Q: What does DFT-HSE06 give for lithium fluoride [P6<sub>4</sub>22, hexagonal]?
A: The theoretical direct band gap is 10.28 eV, the ρ is 2.40 g/cm³ and the energy above the lowest-energy combination of other phases is 65 meV atom⁻¹.
In the lab, LiF (Fm-3m) shows a density of 2601 kg/m³, or 2.601 g/cm³ (298 K). In the lab, LiF (NaCl structure, Fm-3m) shows a band gap of 13.6 eV.

Task: estimate the DFT-r2SCAN result for Ca3Mg [P4/mmm].
Answer: average volume per atom 37.4 Å^3/atom

Q: What does rev-vdW-DF2 give for orthorhombic caustic soda?
A: The formation energy is -1.39 eV/atom.
Measurements on NaOH (Cmcm) find a formation enthalpy of -1.4704 eV/atom (298.15 K).

Task: estimate the DFT-r2SCAN result for CsLi<sub>2</sub>TaS<sub>4</sub> [I-42m, tetragonal].
Answer: magnetic moment per atom 0.00 μB/atom